Calculated properties

When aluminum-site platinum (Pt(Al)) in Al7BN8 [Cm] (alloy with ordered site occupancy, 4b crystallographic site with 4 adjacent nitrogen atoms, 1.90 Å away on average) is calculated with r²SCAN (remark: this charge state isn't settled), the minimum Pt–N interatomic distance in charge state +3 is 1.97 Å and the off-centre displacement of the Pt atom at charge +3 is 0.48 Å.